{"formula": "4H-silicon carbide", "case": "fluorine-carbon pair (F_C–C_Si), 4H polytype, charge +2, spin 1/2, on the hexagonal site of Si and the quasi-cubic site of C, about Cs symmetry, nucleus: F with 2 Si at 1.89 Å, part of the defect, 2.7 Å from the atom with the most spin", "xc": "HSE06", "remark": "in a test radical the isotropic part was over 25% off the all-electron value", "isotropic ¹⁹F hyperfine coupling constant [MHz]": 456, "anisotropic hf coupling A_aniso of ¹⁹F (A∥ = A_iso + 2A_aniso) [MHz]": 7.23}